DFT results

Calculations on a Ga atom (bonded to 5 O; 3.96 Å from the defect) at interstitial H (charge +1; as a hydroxyl; nearest metals In at 2.5 Å, Ga at 2.6 Å, Ga at 2.7 Å, Zn at 2.7 Å and In at 3.0 Å) in a-InGaZnO4 with r2SCAN (remark: such values missed their lab check; a learned potential made the glass) yield a C_Q(⁷¹Ga) of -10.8 MHz and an electric-field-gradient (EFG) asymmetry η of 0.72.